DFT results

With r²SCAN+rVV10, we obtain for C15H18N4O2 in P-1 a mean Bader charge (C) of 0.32 e, a mean Bader charge (H) of 0.17 e, a mean Bader charge (O) of -1.27 e and a mean Bader charge (N) of -1.31 e.

With DFT (r2SCAN), we obtain for V4InGeC2 in P-6m2 a mean Bader charge (V) of 1.23 e, a mean Bader charge (In) of -0.51 e, a mean Bader charge (Ge) of -0.79 e and a mean Bader charge (C) of -1.82 e.

With DFT (r2SCAN), we obtain for SrAg2Zn in Cmcm a mean Bader charge (Sr) of 1.41 e, a mean Bader charge (Ag) of -0.65 e and a mean Bader charge (Zn) of -0.11 e.

Calculations on RaCuAmS3 in Cmcm with DFT (r2SCAN) yield a mean Bader charge (Ra) of 1.53 e, a mean Bader charge (Cu) of 0.44 e, a mean Bader charge (Am) of 1.70 e and a mean Bader charge (S) of -1.22 e.

With DFT (r2SCAN), we obtain for MgAg2Ga6 in P6/mmm a mean Bader charge (Mg) of 1.54 e, a mean Bader charge (Ag) of -0.06 e and a mean Bader charge (Ga) of -0.24 e.

With DFT (r2SCAN), we obtain for ScW5Mo6 in Immm a mean Bader charge (Sc) of 1.35 e, a mean Bader charge (W) of -0.16 e and a mean Bader charge (Mo) of -0.09 e.

Calculations on Zr3Ni2AuAl3 in P-62m with DFT (r2SCAN) yield a mean Bader charge (Zr) of 1.50 e, a mean Bader charge (Ni) of -2.35 e, a mean Bader charge (Au) of -3.30 e and a mean Bader charge (Al) of 1.16 e.

Calculations on BaPbCu2F8 in I422 with r²SCAN+U yield a mean Bader charge (Ba) of 1.74 e, a mean Bader charge (Pb) of 1.65 e, a mean Bader charge (Cu) of 1.39 e and a mean Bader charge (F) of -0.77 e.

Calculations on Ru2ZrIn in P4/mmm with DFT (r2SCAN) yield a mean Bader charge (Ru) of -0.98 e, a mean Bader charge (Zr) of 1.60 e and a mean Bader charge (In) of 0.36 e.

With r²SCAN+rVV10, we obtain for K3Pu2HfSe6 in C2/m a mean Bader charge (K) of 0.79 e, a mean Bader charge (Pu) of 1.62 e, a mean Bader charge (Hf) of 2.08 e and a mean Bader charge (Se) of -1.28 e.

With r²SCAN+U+rVV10, we obtain for RbAgMnCl4 in P2_1/m a mean Bader charge (Rb) of 0.88 e, a mean Bader charge (Ag) of 0.59 e, a mean Bader charge (Mn) of 1.38 e and a mean Bader charge (Cl) of -0.71 e.

Calculations on RbPu(CO3)2 in C2/c with r²SCAN+U yield a mean Bader charge (Rb) of 0.90 e, a mean Bader charge (Pu) of 2.28 e, a mean Bader charge (C) of 2.36 e and a mean Bader charge (O) of -1.32 e.

Calculations on Na3AuH4 in Pmn2_1 with DFT (r2SCAN) yield a mean Bader charge (Na) of 0.83 e, a mean Bader charge (Au) of -0.51 e and a mean Bader charge (H) of -0.49 e.

With DFT (r2SCAN), we obtain for La6Mg5In in Cmmm a mean Bader charge (La) of 0.76 e, a mean Bader charge (Mg) of -0.57 e and a mean Bader charge (In) of -1.71 e.

Calculations on Mg4Ta3NbN8 in R-3m with DFT (r2SCAN) yield a mean Bader charge (Mg) of 1.73 e, a mean Bader charge (Ta) of 2.28 e, a mean Bader charge (Nb) of 2.03 e and a mean Bader charge (N) of -1.97 e.

Calculations on Ag4PaF10 in I4/m with DFT (r2SCAN) yield a mean Bader charge (Ag) of 0.96 e, a mean Bader charge (Pa) of 3.28 e and a mean Bader charge (F) of -0.71 e.

Calculations on YZrNi2 in Amm2 with DFT (r2SCAN) yield a mean Bader charge (Y) of 1.51 e, a mean Bader charge (Zr) of 1.33 e and a mean Bader charge (Ni) of -1.42 e.

With DFT (r2SCAN), we obtain for AgV2AsO8 in P-3m1 a mean Bader charge (Ag) of 0.79 e, a mean Bader charge (V) of 2.29 e, a mean Bader charge (As) of 3.06 e and a mean Bader charge (O) of -1.05 e.

With r²SCAN+rVV10, we obtain for Sr5OS4 in I4 a mean Bader charge (Sr) of 1.52 e, a mean Bader charge (O) of -1.54 e and a mean Bader charge (S) of -1.51 e.

With DFT (r2SCAN), we obtain for LaRhH4 in Immm a mean Bader charge (La) of 1.89 e, a mean Bader charge (Rh) of -0.30 e and a mean Bader charge (H) of -0.40 e.

Calculations on CrFeRh in I4mm with DFT (r2SCAN) yield a mean Bader charge (Cr) of 0.70 e, a mean Bader charge (Fe) of 0.21 e and a mean Bader charge (Rh) of -0.91 e.

Calculations on BaNbV2O8 in P-3m1 with r²SCAN+U yield a mean Bader charge (Ba) of 1.69 e, a mean Bader charge (Nb) of 2.81 e, a mean Bader charge (V) of 2.24 e and a mean Bader charge (O) of -1.12 e.

Calculations on FrCe2CuSe4 in Cmcm with r²SCAN+rVV10 yield a mean Bader charge (Fr) of 0.78 e, a mean Bader charge (Ce) of 1.79 e, a mean Bader charge (Cu) of 0.36 e and a mean Bader charge (Se) of -1.18 e.

Calculations on Fr2AgScF6 in Fm-3m with DFT (r2SCAN) yield a mean Bader charge (Fr) of 0.94 e, a mean Bader charge (Ag) of 0.80 e, a mean Bader charge (Sc) of 2.22 e and a mean Bader charge (F) of -0.82 e.